| Compound | Symmetry | Functional | Remark | Hole eff. mass (directional harmonic avg.) [m0] |
|---|---|---|---|---|
| CaZrO3 | R-3 | r²SCAN | doubtful | 2.517 |
| triclinic NiSe6Br2 | P-1 | r2SCAN+rVV10 | - | 1.375 |